Calculated properties

compound; functional; remark; result; experiment
hexagonal CdS(101̄0)/hexagonal MoTe₂(0001) heterointerface; r2SCAN+rVV10 with HSE06 band edges; -; "band offset VBM(CdS) − VBM(MoTe₂) -1.16 eV; band offset CBM(CdS) − CBM(MoTe₂) -0.179 eV"; the interface of MoTe2 with CdS: valence band offset 0.9 eV (MoTe2's edge is the higher, CdS(0001) film on MoTe2(0001), photoemission)
SnF₄(001)/YCuS₂(100) heterointerface; r2SCAN+rVV10 with HSE06 band edges; -; "band offset VBM(SnF₄) − VBM(YCuS₂) -4.79 eV; band offset CBM(SnF₄) − CBM(YCuS₂) -1.89 eV"; -
P42/mnm ZnF2(100) on Fm-3m CaO(100); r2SCAN+rVV10; -; "work of separation W_sep 0.363 J/m2; d_min (film–substrate) 2.47 angstrom; interface dipole potential 0.786 eV"; -
film of tetragonal YSi₂(101) on hexagonal GaN(112̄0); r2SCAN+rVV10 with HSE06 band edges; this method failed a lab check: a barrier's change between two metals on one substrate; "Schottky barrier height for electrons 0.897 eV; Schottky barrier height for holes 2.30 eV"; -